Simulation summary

Co2Au2Se5 [Pm] | r²SCAN+rVV10 | mean atomic volume 19.2 Å³ per atom
Li5GaS4 [P2_1/m] | r²SCANh | mean atomic volume 16.8 Å³ per atom
Ni2GeTe5 [P6_3/mmc] | r²SCAN+rVV10 | mean atomic volume 23.8 Å³ per atom
Y2O2Te [P-3m1] | r²SCAN+rVV10 | mean atomic volume 18.8 Å³ per atom
Mn3ZrS5 [C2/m] | r²SCAN+rVV10 | mean atomic volume 17.7 Å³ per atom
Sr2FeCo2NiP4 [P-4m2] | r2SCAN | mean atomic volume 16.8 Å³ per atom
Li2NiN [P-3m1] | r2SCAN | mean atomic volume 10.6 Å³ per atom
CoSn [R-3m] | r2SCAN | mean atomic volume 19.6 Å³ per atom
LiFeRh4Ga6 [C2/m] | r2SCAN | mean atomic volume 13.4 Å³ per atom
VBSeS3 [C2/m] | r²SCAN+rVV10 | mean atomic volume 19.0 Å³ per atom
Zn3AlAs3 [P4/nmm] | r²SCAN+rVV10 | mean atomic volume 20.6 Å³ per atom
Cd2BiBr [Pna2_1] | r²SCAN+rVV10 | mean atomic volume 34.9 Å³ per atom
SnIrS4 [C2/m] | r²SCAN+rVV10 | mean atomic volume 22.9 Å³ per atom
Ca3MoO5 [P2_1] | r2SCAN | mean atomic volume 13.9 Å³ per atom
Ca3MgSn2 [Pmn2_1], spin-unpolarized | r2SCAN | mean atomic volume 29.6 Å³ per atom
TiNb4Te2S6 [P6_3/mmc] | PBEsol | mean atomic volume 18.6 Å³ per atom
In2Mo3N6 [P6_3/mcm], spin-unpolarized | r2SCAN | mean atomic volume 11.4 Å³ per atom
Ge2NbO6 [C2/c] | r2SCAN | mean atomic volume 10.8 Å³ per atom
Ba2PdMoTe4 [P6_3/m] | r2SCAN | mean atomic volume 35.2 Å³ per atom
MnPoO3 [Pbca] | r²SCAN+U | mean atomic volume 14.2 Å³ per atom
ZrTaCo2 [Pmmn] | PBEsol | mean atomic volume 14.7 Å³ per atom
YNbPd2Se5 [P3] | r²SCAN+rVV10 | mean atomic volume 22.6 Å³ per atom
Ba4TiTa3O12 [Im-3m] | r2SCAN | mean atomic volume 13.6 Å³ per atom
GaSiSb [Imm2] | r²SCAN+rVV10 | mean atomic volume 25.4 Å³ per atom
Ru4GeAs3 [R3] | r2SCAN | mean atomic volume 15.5 Å³ per atom
Mg2SnO4 [I4/mmm] | r²SCAN+rVV10 | mean atomic volume 10.9 Å³ per atom
LiBe4P3 [I-4m2] | r2SCAN | mean atomic volume 14.3 Å³ per atom
Fe5AsN4 [I-4] | r²SCAN+rVV10 | mean atomic volume 11.9 Å³ per atom
Zn4InP5 [P-3m1] | r²SCAN+rVV10 | mean atomic volume 19.4 Å³ per atom
ScAgC [I4mm], spin-unpolarized | r2SCAN | mean atomic volume 14.6 Å³ per atom
PdB3 [P-3m1] | r2SCAN | mean atomic volume 8.9 Å³ per atom
Zn2CrS4 [Pmn2_1] | r²SCAN+rVV10 | mean atomic volume 18.2 Å³ per atom